Fe2Co2Rh in R-3m; r²SCAN; ΔHf: -0.1 eV/atom
Sc4Rh7Al6 in Im-3m; r²SCAN; ΔHf: -0.9 eV/atom
CsGaS2-mC16 in C2/c; r2SCAN+rVV10; ΔHf: -1.3 eV/atom
ScWB3 in Cmcm; r²SCAN; ΔHf: -0.7 eV/atom
Tl2S in P-3m1; vdW-DF-cx; ΔHf: -0.3 eV/atom [measured: Tl2S (R-3): formation enthalpy = -97.1 kJ/mol (298 K)]
Li2FeH5 in Cmcm; GGA-PBE; ΔHf: -0.2 eV/atom
NaEu3GdS5 in Cm; GGA-PBE; ΔHf: -2.0 eV/atom
CrV3O8 in Cm; r2SCAN+U; ΔHf: -2.4 eV/atom
KOs2O6 in Fd-3m; GGA-PBE; ΔHf: -1.2 eV/atom
MgBe3O4 in P-43m; r²SCAN; ΔHf: -2.8 eV/atom
LuFeBe4 in P-6m2, no spin; r²SCAN; ΔHf: 0.0 eV/atom
MnCoRuSi in F-43m; r²SCAN; ΔHf: -0.5 eV/atom
NdCuZnP2 in P2/m; GGA-PBE; ΔHf: -0.8 eV/atom
rhombohedral CsGeCl3; HSEsol; ΔHf: -1.4 eV/atom
LaCdSbO in P4/nmm; r²SCAN; ΔHf: -1.9 eV/atom
Rb3Au3As2 in R-3m; r²SCAN; ΔHf: -0.6 eV/atom